ordered Hf₀.₅Zr₀.₅O₂ (Cmmm), Pt replacing Hf (PtHf) | r2SCAN (remark: the spin is unsure) | local magnetic moment on the Pt atom in charge state +2, within its PAW sphere 0.66 μ_B | local magnetic moment on the Pt atom in charge state +1, within its PAW sphere 0.39 μ_B | local magnetic moment on the Pt atom in charge state -1, within its PAW sphere 0.63 μ_B